Simulation summary

Crystal	Space group	Method	Remark	E_form [eV per atom]	experiment
Ti2RuNiSi2	R-3m	LDA	-	-0.4	-
PdSe	P6₃/mmc, #194	SevenNet-l3i5 (machine-learned potential)	-	-0.3	-
NbZrHf₂O₈	Cmmm, #65	GGA-PBEsol	-	-3.3	-
Rh₃W	P6₃/mmc, #194	PW91	doubtful: it includes the strain energy of another functional's geometry	-0.3	-
Zr₂LaKO₆	P4/mmm, #123	SevenNet-l3i5 (machine-learned potential)	-	-3.1	-
Co₄TaNb	F4̄3m, #216	AM05	doubtful: it includes the strain energy of another functional's geometry	-0.3	-
HfV2Si3	Cmmm	LAK	doubtful: it includes the strain energy of another functional's geometry	-0.2	-
Ta4Nb3C7	R-3m	PET-OMat-S (machine-learned potential)	-	-0.6	-
AlB₅N₃P₃	Amm2, #38	r²SCAN	doubtful: it includes the strain energy of another functional's geometry	0.0	-
Hg₂Pt₂O₇	Fd3̄m, #227	GGA-PBE	-	-0.4	-
WPCl	P6̄m2, #187	LDA	doubtful: it includes the strain energy of another functional's geometry	-0.1	-
Ga₂SeS	P3̄m1, #164	PBE+D3(BJ)	-	-0.6	-
Ge₃Si₈C₃	Cm, #8	LDA	doubtful: it includes the strain energy of another functional's geometry	0.5	-
PbHgS₂	P4/mmm, #123	r²SCAN	doubtful: it includes the strain energy of another functional's geometry	-0.3	-
Mn3WO6	R3	LAK	doubtful: it includes the strain energy of another functional's geometry	-2.2	-
Mn₂CaO₄	I4₁/a, #88	GGA-PBEsol	not the ground state	-2.1	-
Bi₂LiNaO₆	R3, #146	GGA-PBEsol	-	-1.3	-
CdPbS₂	Pmn2₁, #31	WC	-	-0.5	-
NiCrO3	R3	GGA-PBE	-	-1.4	-
Ta₃ZrC₄	Pmmm, #47	r²SCAN	doubtful: it includes the strain energy of another functional's geometry	-0.8	-
TiZr₂N₃	Immm, #71	SevenNet-l3i5 (machine-learned potential)	-	-1.7	-
MoTiCN	R3m, #160	MACE-MPA-0 (machine-learned potential)	-	-0.8	-
ZnHgTe₂	C2/m, #12	LDA	doubtful: it includes the strain energy of another functional's geometry	-0.1	-
Cu₃PrC₂	P6/mmm, #191	GGA-PBE	-	0.6	-
CuSnO₂	P4mm, #99	PBE+D3(BJ)	-	-0.8	-
tetragonal MnCuAs	-	PET-OMat-S (machine-learned potential)	-	0.0	-
GeS	Cmcm, #63	rev-vdW-DF2	-	-0.4	GeS (Pnma): formation enthalpy -69 kJ/mol (298 K)
CuAu₃Si₄	P2/m, #10	PET-MAD-S 1.6 (machine-learned potential)	-	0.2	-
NbTaN₂	P6̄, #174	GGA-PBE	doubtful: it includes the strain energy of another functional's geometry	-1.2	-
W₂SO₉	Cmmm, #65	vdW-DF2	doubtful: it includes the strain energy of another functional's geometry	-1.5	-
TiNbCo4Al2	Pmm2	r²SCAN	doubtful: it includes the strain energy of another functional's geometry	-0.2	-
CoVSi2	P4/mmm	PET-OMat-S (machine-learned potential)	-	-0.3	-